Within HSE06 (relaxed in HSE06), hydrogen interstitial in melt-quenched amorphous InGaZnO4 (3 K/ps) (number of atoms: 168, sample index: 2) (remark: a learned potential made the glass; the activation energy is too high, to judge by measurements) is found to have a long-range diffusion barrier relative to the most stable site, q = +1 of 1.45 eV.